First-principles data

V_O near the interfaces of SiO2 on the two polar faces of 4H-SiC, 0.7 Å into the amorphous SiO2 from interface 2, the C face, (000-1), of 4H-SiC against SiO2, at a site bonded to 1 C + 1 Si by HISS (remark: one site in one model; shallow levels aren't counted) -> stable charge state q for all Fermi levels in the 4H-SiC gap 0.00 e